First-principles data

According to SevenNet-0 (machine-learned potential), InCu$_4$La (F-43m) has a formation energy from the elements of -0.22 eV per atom.
At the HSE06 level, W$_3$Ta$_2$TiN$_6$ (P3m1) shows a formation energy from the elements of -0.74 eV per atom.